Mg3HgZn2Te6 (magnesium mercury zinc telluride) (P3m1); r2SCAN; cell volume per atom 32.3 Å^3/atom
Nb2GaC MAX phase (P63/mmc), +2.4% biaxial strain in the (11-20) plane; r2SCAN; cell volume per atom 14.9 Å^3/atom
Ta-W-Ru compound TaW4Ru (P-3m1); HISS; cell volume per atom 15.6 Å^3/atom
KAlPH (P6_3mc); PBEsol; cell volume per atom 19.9 Å^3/atom